Simulation summary

formula; space group; case; theory; result; measured
hexagonal-diamond Ge; P6_3/mmc; (0001) plane strained biaxially by +0.75%; PBEsol; lowest zone-center optical phonon frequency (negative if imaginary) 50.50 cm^-1; -
As2 Nb1 Ta1; Imm2; -; MACE-MPA-0+D3(BJ) (machine-learned potential); formation enthalpy -0.64 eV/atom; -
O4 Ru1 Ti1; P-42_1m; +1% equibiaxial strain in (100), other strain components zero; r2SCAN; calculated E_gap 0.00 eV; -
Mo1 S4 V1; P-6m2; under 2 GPa; LDA; "mean density of states in a window of roughly ±0.2 eV centred on EF 0.494 states/eV per atom; largest local spin magnetic moment μ_spin 0.000 μ_B"; -
Cd1 Mg1 S4 Zn2; P3m1; -; PBE; "second-order elastic constant C13 39.62 GPa; second-order elastic constant C33 112.7 GPa; second-order elastic constant C44 19.02 GPa; Poisson's ratio (Hill) 0.331; longitudinal wave speed cL in a polycrystal 4.979 km/s; vt (polycrystal) 2.503 km/s"; -
MgPtAs2; R3m; -; PET-MAD-S 1.6 (machine-learned potential); atomic volume 24.0 Å³/atom; -
B2 ScRu; -; uniaxially strained by -1.2% along [001]; r2SCAN; calculated E_gap 0.00 eV; -
La4 Ni1 O7; C2/m; -; PBE+U; atomic volume 15.5 Å³/atom; -
Ag8 Al1 Cu7; P3m1; -; PET-OMat-S (machine-learned potential); "Voigt–Reuss–Hill shear modulus 31.50 GPa; E_Hill 85.86 GPa; second-order elastic constant C11 146.3 GPa; second-order elastic constant C12 93.62 GPa; second-order elastic constant C13 71.94 GPa; second-order elastic constant C33 172.2 GPa"; -
Si1 Zn1 Zr1; P-62m; -; PBEsol; formation enthalpy -0.59 eV/atom; -
Ag1 Mo1; Cmmm; (001) plane strained biaxially by +0.8%; PET-OMat-S (machine-learned potential); atomic volume 16.5 Å³/atom; -
Ge2 Ni6 Sn4 Y1; P6/mmm; -; PBE; formation enthalpy -0.34 eV/atom; -
Ga1 In2 P3; Imm2; -; PBEsol; atomic volume 23.5 Å³/atom; -
MnZn3P2O9; C2/m; -; PBE+U; magnetic moment 0.00 Bohr magnetons per atom; -
O6 Pb2 Sn1 Ti1; Pmm2; -; LDA; electron effective mass 0.58 mₑ; -
InGa2Al2As5; Cm; -; PET-OMAD-S (machine-learned potential); atomic volume 23.8 Å³/atom; -
Ge1 N2 O1 Si1; Cc; uniaxially strained by +2% along [010]; PBEsol; electron effective mass 0.42 mₑ; -
C1 Si5; P3m1; under 3 GPa; PBEsol; mean density of states in a window of roughly ±0.2 eV centred on EF 0.146 states/eV per atom; -
Ga4 I7; R-3m; -; PBEsol; electron effective mass 0.29 mₑ; -
Ga1 S1; -; freestanding sheet; r2SCAN; E_vac − E_CBM 3.70 eV; -
face-centered cubic Ru; -; -; optB88-vdW; "mean density of states in a window of roughly ±0.2 eV centred on EF 1.140 states/eV per atom; average Fermi velocity 6.640 10⁵ m/s; Voigt–Reuss–Hill shear modulus 181.5 GPa; E_Hill 454.1 GPa; second-order elastic constant C11 462.4 GPa; second-order elastic constant C12 225.3 GPa"; Ru (hcp, P63/mmc): shear modulus 173 GPa, Young's modulus 431.49 GPa
Ir1 La1 P1; I4_1md; -; PBEsol; calculated E_gap 0.00 eV; band gap 0 eV (a metal, no gap)
O4 Ti1 Zr1; I-4m2; (001) plane strained biaxially by +1%; PET-MAD-S 1.6 (machine-learned potential); "strain-induced change in total energy 2.107 meV atom⁻¹; average in-plane stress (σxx + σyy)/2 (tensile > 0) 2.627 GPa"; -
BiScAl2O6; I-42m; at 4 GPa; MACE-MPA-0 (machine-learned potential); atomic volume 10.2 Å³/atom; -